Calculated properties

We ran r²SCAN on rhombohedral InGaZnO$_{4}$ (indium gallium zinc oxide) (#160) (-3% biaxial strain parallel to (11-20), zero out-of-plane strain) and found that its mean distance to the nearest neighbour is 1.940 Å, its shortest distance from In to its first shell of neighbours is 2.136 Å and its longest distance from In to its first shell of neighbours is 2.166 Å. We ran r2SCAN+D3(BJ) on monoclinic IO$_{2}$F (iodine dioxide fluoride) (#9) (remark: doubtful: it relaxed to a cell whose proportions differ from the given one's by over 8%) and found that its volume is 15.6 Å³/atom. As measured, LuRu2 (C14, P63/mmc) has a band gap of 0 eV (a metal, no gap). We ran rMS-RPBEl on cubic LuRu$_{2}$ (#227) and found that its calculated band gap is 0.00 eV. We ran r2SCAN+D4 on orthorhombic Ag$_{3}$PS$_{4}$ (silver orthothiophosphate) (#31) (biaxial ε$_{∥}$ = -1%, (100) plane) and found that its energy relative to the unstrained cell is 1.057 meV/atom and its mean in-plane stress, positive in tension is -0.812 GPa. We ran GGA-PBEsol on monoclinic ScYO$_{4}$ (#8) and found that its calculated band gap is 3.56 eV. We ran HSE06+D3(BJ) on monoclinic Ti$_{2}$PtS$_{4}$Se$_{2}$ (#12) (keeping the Sn$_{2}$PtS$_{4}$Se$_{2}$ lattice) and found that its calculated band gap is 0.45 eV. We ran GGA-PBEsol on MgNb2B6 (P6/mmm) and found that its density of states within about 0.2 eV of the Fermi level is 0.160 states/eV per atom, its shear modulus (Hill average) is 236.9 GPa, its Young's modulus (Hill average) is 542.2 GPa, its elastic constant C11 is 610.4 GPa, its elastic constant C12 is 78.95 GPa and its elastic constant C13 is 113.9 GPa. We ran GGA-PBEsol on Pb4SSe2Te (R3m) (+1.5% biaxial strain in the (11-20) plane) and found that its lowest optical phonon at the zone centre (negative if imaginary) is 19.74 cm⁻¹.